PBE+U run on CuCoNiF6 (space group P42nm) finished: net moment = 0.0 μB/atom